Simulation summary

coherent rutile TiO2/ZrO2 multilayer with periodic (101) stacking, 1 and 3 cation planes in turn, stress-free, space group Pc, the ideal rutile cell's axes, single domain at 0 K and fixed strain / DFT (PBEsol) (remark: the same calculation in r2SCAN+rVV10 missed its lab check; the cell is polar, so this may be a frozen ferroelectric's response; undoped rutile TiO2 comes out much too soft) / average total (electronic + ionic) dielectric constant: 40.7 / out-of-plane static dielectric constant: 45.8 / total (electronic + ionic) dielectric constant along a: 36.8 / zero-frequency dielectric constant for E ∥ b: 41.9 / static dielectric constant along c: 43.5
m-phase ZrO2 (P21/c) with a tin content of 6.25% of all cations, clamped to the polar phase's (111) plane at +2% biaxial strain, in its own lowest orientation, one quasi-random Zr30Sn2O64 cell / DFT (LDA) (remark: not checked against measurements) / mean strain-clamped static permittivity, electronic plus ionic: 20.5 / static ε^S_33 in the film frame, long axis at ~55° and twofold axis at ~55° to the film normal, normal within the obtuse monoclinic angle: 21.0 / direction-averaged optical permittivity: 5.45 / lowest eigenvalue of the clamped static dielectric tensor: 17.7 / intermediate principal static dielectric constant at constant strain: 21.4 / largest principal static ε_r at constant strain: 22.6
rock-salt CaO with 1 Zn for Ca in 16 formula units, stress-free, space group I4mm, pseudocubic axes a ≤ b ≤ c, single domain at 0 K and fixed strain / r2SCAN+rVV10 with PBEsol's Born charges and ε∞ (remark: this method missed its lab check; functionals give different space groups) / average total (electronic + ionic) dielectric constant: 28.4 / total (electronic + ionic) dielectric constant along a: 24.6 / zero-frequency dielectric constant for E ∥ b: 24.6 / static dielectric constant along c: 36.0
polar orthorhombic (Pca21) Hf0.5Zr0.5O2 with Ho on 18.8% of the cation sites and compensating vacancies on 4.69% of the O sites, stress-free, one quasi-random Hf13Zr13Ho6O61 cell / DFT (r2SCAN) (remark: the polar phase is strongly distorted; a more distorted form of the stress-free polar phase is lower) / mean strain-clamped static permittivity, electronic plus ionic: 25.7 / ε_aa(0) at fixed strain, a being the long axis: 22.3 / b-axis static k value at fixed strain: 24.9 / polar-axis (c) static dielectric constant, strain-clamped: 30.0